{"formula": "Ca2PtAl3", "sg": "No. 194", "case": "neutral aluminum vacancy, pure-element reservoirs, 36-atom supercell", "xc": "MS-PBEl", "remark": "doubtful: it includes the strain energy of another functional's geometry", "formation energy E_f [eV]": 1.73}
{"formula": "MgPd4In3", "sg": "No. 139", "case": "neutral magnesium vacancy, pure-element reservoirs, 32-atom supercell", "xc": "r2SCAN+D3(BJ)-ATM", "formation energy E_f [eV]": 2.27}
{"formula": "La2Pd4BiSb3", "sg": "No. 115", "case": "neutral antisite palladium on the antimony sublattice (5-fold site), pure-element reservoirs, 30-atom supercell", "xc": "r2SCAN", "formation energy E_f [eV]": 2.11}
{"formula": "La5InTe4", "sg": "No. 87", "case": "neutral lanthanum vacancy (next to 1 In and 5 Te), pure-element reservoirs, 30-atom supercell", "xc": "r2SCAN+D4", "formation energy E_f [eV]": 2.62}
{"formula": "MgVI4", "case": "neutral iodine vacancy (next to 2 Mg and 1 V) in a sheet, pure-element reservoirs, 36-atom supercell", "xc": "r2SCAN", "formation energy E_f [eV]": 3.45}
{"formula": "Ga3AlN2P2", "sg": "No. 1", "case": "neutral antisite aluminum on the phosphorus sublattice (site 3 of 4), pure-element reservoirs, 32-atom supercell", "xc": "r2SCAN+SOC", "remark": "doubtful", "formation energy E_f [eV]": 2.97}
{"formula": "GeSi4C5", "sg": "C2", "case": "neutral Li interstitial, 40-atom cell, from the pure elements", "xc": "SCAN", "remark": "doubtful: it includes the strain energy of another functional's geometry", "formation energy E_f [eV]": 2.29}
{"formula": "LaCoAs2", "sg": "P4/nmm", "case": "neutral La vacancy, 32-atom cell, from the pure elements", "xc": "MACE-MPA-0 (machine-learned potential)", "formation energy E_f [eV]": 3.94}
{"formula": "Co6Ni3Cu", "sg": "No. 38", "case": "neutral nickel vacancy (next to 8 Co, 2 Cu and 2 Ni), pure-element reservoirs, 30-atom supercell", "xc": "HSE06", "remark": "doubtful: it includes the strain energy of another functional's geometry", "formation energy E_f [eV]": 1.22}
{"formula": "HfZrSe3Te", "sg": "No. 12", "case": "neutral antisite zirconium on the hafnium sublattice, pure-element reservoirs, 36-atom supercell", "xc": "HSE06+D3(BJ)", "remark": "doubtful: it includes the strain energy of another functional's geometry", "formation energy E_f [eV]": -0.10}
{"formula": "VZn2Ga", "sg": "No. 123", "case": "neutral gallium vacancy, pure-element reservoirs, 32-atom supercell", "xc": "r2SCAN+SOC", "formation energy E_f [eV]": 2.00}
{"formula": "Mo5CuAl2", "sg": "No. 115", "case": "neutral molybdenum vacancy (next to 4 Al, 2 Cu and 8 Mo), pure-element reservoirs, 32-atom supercell", "xc": "PBEsol", "formation energy E_f [eV]": 2.10}
{"formula": "Sr2Au4Ga3Al", "sg": "P-4m2", "case": "neutral Ga vacancy (5-fold site), 30-atom cell, from the pure elements", "xc": "HSE06", "remark": "doubtful: it includes the strain energy of another functional's geometry", "formation energy E_f [eV]": 1.10}
{"formula": "Mg3Y2", "sg": "No. 123", "case": "neutral magnesium vacancy (site 3 of 4), supercell size: 40 atoms, chemical potential limit: Y-rich", "xc": "r2SCAN", "formation energy E_f [eV]": 1.16}
{"formula": "Ga3B3NAs5", "sg": "No. 3", "case": "neutral native nitrogen interstitial, pure-element reservoirs, 24-atom supercell", "xc": "PET-OMAD-S (machine-learned potential)", "formation energy E_f [eV]": 0.38}
{"formula": "YbOs2", "sg": "P63/mmc", "case": "neutral Os vacancy (6-fold site), 36-atom cell, Yb-rich", "xc": "HSE06", "remark": "doubtful: it includes the strain energy of another functional's geometry", "formation energy E_f [eV]": 2.96}
{"formula": "Ba5In2Sn", "sg": "No. 69", "case": "neutral antisite tin on the indium sublattice (site 1 of 2), pure-element reservoirs, 32-atom supercell", "xc": "PBEsol", "formation energy E_f [eV]": -0.90}
{"formula": "ZrRuPdGa", "sg": "No. 119", "case": "neutral ruthenium vacancy, pure-element reservoirs, 32-atom supercell", "xc": "r2SCAN+SOC", "formation energy E_f [eV]": 1.11}
{"formula": "Mg2IrAl3", "sg": "No. 194", "case": "neutral antisite iridium on the aluminum sublattice, pure-element reservoirs, 36-atom supercell", "xc": "OFR2", "remark": "doubtful: it includes the strain energy of another functional's geometry", "formation energy E_f [eV]": -0.87}
{"formula": "AgCu4Sn", "sg": "F-43m", "case": "neutral Cu vacancy, 24-atom cell, from the pure elements", "xc": "PBEsol", "formation energy E_f [eV]": 0.92}
{"formula": "Pb7S5SeTe", "sg": "Cm", "case": "neutral Se-on-S antisite (site 3 of 5), 42-atom cell, from the pure elements", "xc": "optB86b-vdW", "remark": "doubtful: it includes the strain energy of another functional's geometry", "formation energy E_f [eV]": 0.22}
{"formula": "YCuAl2", "sg": "C2/m", "case": "neutral Cu vacancy (site 1 of 2), 36-atom cell, from the pure elements", "xc": "PBEsol", "formation energy E_f [eV]": 1.83}
{"formula": "scandium antimonide", "sg": "No. 194", "case": "neutral argon interstitial, supercell size: 32 atoms, chemical potential limit: Sb-rich", "xc": "PET-OMat-S (machine-learned potential)", "formation energy E_f [eV]": 4.38}
{"formula": "Ti5NbAl2C4", "sg": "No. 156", "case": "neutral antisite titanium on the aluminum sublattice (next to 6 Al, 3 Nb and 3 Ti), pure-element reservoirs, 48-atom supercell", "xc": "vdW-DF2", "remark": "doubtful: it includes the strain energy of another functional's geometry", "formation energy E_f [eV]": 1.17}